Calculated properties

Within r²SCAN+rVV10, a random solid solution of ZnSn(As$_{0.25}$P$_{0.75}$)$_{2}$ (space group No. 122) is found to have an average nearest-neighbor distance d(Zn–As) of 2.45 Å, an average nearest-neighbor distance d(Zn–P) of 2.37 Å, an average nearest-neighbor distance d(Sn–As) of 2.59 Å and an average nearest-neighbor distance d(Sn–P) of 2.52 Å.

Within r²SCAN+rVV10, the (20-1) surface of PtGeSeS2 (space group C2/m) (ending in Se over Pt) is found to have a displacement of surface selenium atoms away from the middle of the slab of -0.02 Å.

Within r²SCAN+rVV10 with HSE06 band edges, Cl on S's site in Hf2TeS6 (space group C2/m) (site 4i at 0.49 0 0.74, in the growth that favours it most) is found to have a defect formation energy at the valence band maximum (q = +1) of -0.50 eV, a defect formation energy at the valence band maximum (q = 0) of 1.00 eV and a defect formation energy at the valence band maximum (q = -1) of 2.21 eV.

Interstitial Bi in Bi2Al4O9 (space group Pbam) (in the growth that favours it most) was studied in r²SCAN with HSE06 band edges (remark: further charges may be stable), where its energy of defect formation with the Fermi level at the gap centre equals 4.37 eV.

sarcopside-type Ni3(PO4)2 (space group P21/c) was studied in r²SCAN+U, where its distance between the nearest phosphorus and oxygen atoms equals 1.53 Å and its distance between the nearest nickel and oxygen atoms equals 2.01 Å.

The (0001) surface of Ca9Sn3O2 (space group P-3m1) (ending in Ca3Sn over O, Ca3Sn and O, from the bulk band edges) was studied in HSE06, where its E$_{vac}$ − E$_{CBM}$ equals 3.30 eV.

Within r²SCAN, an YRhB$_{4}$(041) slab (space group No. 55) (top layer 2 B, then B) is found to have a workfunction of 4.03 eV.

an AgNTe$_{2}$(110) slab (space group No. 65) (top layer half a layer of Te, then Ag, pattern: 1 of 2 that end so) was studied in r²SCAN+rVV10, where its displacement of surface tellurium atoms away from the middle of the slab equals 0.42 Å.